## Si(100)-(2×1):H with one H per dimer Si atom, one impact of a neutral 25 eV Ar atom, incident along the normal, on a line that passes 1.92 Å from Si 1.2 Å below the top and 0.14 Å from Si 2.5 Å below the top, slab at 0 K
r2SCAN molecular dynamics results
remark: one trajectory, not a mean
closest approach of the projectile to any H atom: 2.75 Å
closest approach of the projectile to any Si atom: 1.60 Å
greatest recoil energy of any of the slab's Si atoms: 12.11 eV
greatest recoil energy of any of the slab's H atoms: 0.16 eV